{"compound": "regular O atom (as a self-trapping site) near the interface of amorphous HfO2 on amorphous In3GaZn2O8", "system": "d = 1.3 Å from interface 1 into a-In₃GaZn₂O₈, first shell 1 Hf / 2 In", "method": "HSE06", "remark": "one site in one model; this method missed its lab check", "isotropic O-17 hyperfine coupling constant of the atom with the largest spin density, charge state +1 [MHz]": -63.7}
{"compound": "O interstitial near the amorphous Al₂O₃/amorphous InGaZn₄O₇ interface", "system": "4.3 Å into the amorphous InGaZn4O7 from interface 1, bonded to 1 Ga + 1 In + 2 Zn at charge 0, bonded to 2 Al + 1 In + 1 Zn at charge -2", "method": "HSE06", "remark": "one site in one model; its depth differs with its charge; this method missed its lab check", "isotropic O-17 hyperfine coupling constant of the atom with the largest spin density, charge state -1 [MHz]": -60.7}
{"compound": "Ga replacing Hf near the interface of an amorphous HfO₂ layer on amorphous InGaZn₄O₇", "system": "interface 2, depth 1.2 Å into a-HfO₂, 6 oxygen neighbors", "method": "HSE06", "remark": "one site in one model; this method missed its lab check", "isotropic O-17 hyperfine coupling constant of the atom with the largest spin density, charge state 0 [MHz]": -51.4}
{"compound": "near-interface O interstitial in the m-HfO₂(001)/a-SiO₂ stack", "system": "0.3 Å into the monoclinic HfO2 from interface 2, bonded to 2 O at charge +2, bonded to 2 Hf + 1 Si at charge -2", "method": "HSE06", "remark": "one site in one model; the defect moves or rebonds away from this site; its depth differs with its charge; this method missed its lab check", "isotropic O-17 hyperfine coupling constant of the atom with the largest spin density, charge state +1 [MHz]": -48.4}